{"compound": "tetragonal sodium tetrasulfide", "space_group": "I-42d", "system": "N substitutional on S, 16e site (0.12, 0.65, 0.65)", "method": "r2SCAN with HSE06 band edges", "(+/0) CTL above the VBM [eV]": 0.80, "donor ionization energy (+/0) [eV]": 2.29, "acceptor ionization energy (0/-) [eV]": 1.98, "(0/-) CTL below the CBM [eV]": 1.11}
{"compound": "rhombohedral ZnGaAsS", "space_group": "R3m", "system": "vacant Zn site", "method": "r2SCAN with HSE06 band edges", "remark": "further charges may be stable", "(-/2-) CTL above the VBM [eV]": 0.68, "(-/2-) CTL below the CBM [eV]": 1.24}
{"compound": "ErMoO4F", "space_group": "P21/c", "system": "F vacancy", "method": "r2SCAN with HSE06 band edges", "remark": "further charges may be stable; 4f levels left out", "(+/0) CTL above the VBM [eV]": 4.05, "donor ionization energy (+/0) [eV]": 1.19}
{"compound": "monoclinic Ga2TeS2", "space_group": "Cc", "system": "S on the Ga site, at (0, 0.07, 0), Wyckoff 4a", "method": "r2SCAN+rVV10 with HSE06 band edges", "(+/0) CTL above the VBM [eV]": 0.72, "donor ionization energy (+/0) [eV]": 1.80, "acceptor ionization energy (0/-) [eV]": 1.06, "(0/-) CTL below the CBM [eV]": 1.47, "(-/2-) CTL above the VBM [eV]": 1.86, "(-/2-) CTL below the CBM [eV]": 0.67}